gas-phase reaction MoO2Br2 → MoOBr2 + O / optB88-vdW//PBE0-D3(BJ) (remark: not checked against measurements) / reaction enthalpy at 298 K 661.6 kJ/mol
amorphous mixed oxide of indium, gallium and zinc in the atomic proportions 2:1:1, O atom (bonded to 2 In and 1 Ga; to 3 In and 1 Ga without the defect; 2.69 Å from the defect) at an O vacancy (charge +2; the missing O was bonded to 2 In and 2 Ga; nearest metals In at 2.2 Å, In at 2.5 Å, Ga at 2.5 Å, Ga at 2.6 Å and In at 3.0 Å) / r²SCAN (remark: not checked against measurements; a learned potential made the glass; includes a lasting rearrangement of the glass; without the cell's charged background, about 0.2 eV higher per unit of positive charge; with the core hole its sign may differ) / initial-state O 1s binding-energy shift (relative to its element's mean in the defect-free film) 0.15 eV / initial-state O 1s binding-energy shift (relative to the same atom without the defect) 0.10 eV
h-BN (P63/mmc), Ru on B's site / DD-RSH-CAM (remark: a charge may not be stable) / highest stable charge 2 e
amorphous Si3N4 with 4.3 NH2 and 4.3 NH per 100 Å² of surface, AlCl3 adsorbed, 1.16 nm² cell / r2SCAN+rVV10 (remark: one patch of a glass that a learned potential made; the slab has a lower form) / change in the cell's dipole moment on adsorption (positive if its positive end points outward) -1.02 e Å / zero-point correction to the adsorption energy 0.05 eV / harmonic entropy of adsorption (250 °C, 1 bar) -171 J/(mol K)
bare (110) face of molybdenum, MoO2Cl2 adsorbed on a full inhibitor layer of hexafluoroacetylacetone (enol) (bound by Hhfac → C5HO2F6* + ½ H2; 2.6 per nm²), less one molecule per cell,, 1.54 nm² cell / transition-state theory on optB88-vdW//r2SCAN+rVV10 (remark: not checked against measurements; with estimated vibrations) / Arrhenius activation energy of molecular desorption (400 °C) 3.26 eV / log10 of the rate constant of molecular desorption in s⁻¹ (250 °C) -13.3 / log10 of the rate constant of molecular desorption in s⁻¹ (400 °C) -6.2 / log10 of the rate constant of molecular desorption in s⁻¹ (550 °C) -1.8
chd adsorbed on Al-terminated Al3Ti(110), chd: 1,3-cyclohexadiene / rev-vdW-DF2 (remark: this method missed its lab check on binding energies) / harmonic free energy of adsorption at 10 Pa (200 °C) 0.46 eV / harmonic free energy of adsorption at 10 Pa (300 °C) 0.72 eV / harmonic free energy of adsorption at 10 Pa (400 °C) 0.97 eV
OH-covered monoclinic HfO2(-111) (2.3 terminal OH nm⁻², 2.3 bridging OH nm⁻²), band of the O-H stretch of hydrogen-bonded OH bonded to two Hf (the 2nd highest in wavenumber of 3 such; one mode per cell) at the reacting site after the step (O)2HfCl2* + H2O → (O)2HfCl(OH)* + HCl (earlier: HfCl4 binds at O-H and loses Cl as HCl, then the grafted group loses Cl as HCl to another O-H), 1.3 nm² cell / rev-vdW-DF2 (remark: such values missed their lab check in r2SCAN+rVV10; the product may have lower forms) / harmonic wavenumber 2978 cm-1
the aqueous cleavage of the Si-O bond of SiF3-OSi(NH2)3 (a cluster model of silicon oxynitride) by HF with H3O⁺, 3 further explicit waters, etchant at 1 mol/L, its parts already together, associative path / PBE0-D3(BJ)/SMD//B3LYP-D4 (remark: this method missed its lab check) / Gibbs energy of the fourth transition state relative to the separated reactants (Si-O breaks and H transfer, 25 °C) -25.5 kJ/mol / Gibbs energy of the product complex relative to the separated reactants (25 °C) -55.7 kJ/mol
wurtzite aluminum nitride, Pd in an interstitial position, with the pure elements as reservoirs / rev-vdW-DF2 with HSE06 band edges (remark: a lower state may be missing; not checked against measurements) / formation energy with Fermi level in mid gap 6.91 eV / most stable charge with Fermi level in mid gap 0.00 e
gas-phase dissociative electron attachment e⁻ + ScCl3(SMe2) → ScCl2(SMe2)⁻ + Cl / r2SCAN-D4//ωB97X-D3(BJ) (remark: not checked against measurements; a ground state's spin is unsure) / thermochemical threshold energy at 0 K 4.76 eV
PtBr(CO)2 → PtBr(CO) + CO (gas phase) / CCSD(T)//ωB97X-D3(BJ) (remark: not checked against measurements) / bond dissociation energy at 0 K 1.01 eV
decomposition of chemisorbed or physisorbed CH3CH(CH2)CH2 to surface-bound CH3C(CH2)CH2 and H on Al/Ir-terminated IrAl(110) / RPBE//rev-vdW-DF2 (remark: not checked against measurements) / reaction energy (each species adsorbed separately) -0.41 eV